With HSE06 hybrid DFT, we obtain for IrNi5 (space group Cmmm) (-1.5% biaxial strain in the (010) plane) (remark: doubtful: the cell isn't fully relaxed) a cell volume per atom of 11.7 A^3/atom.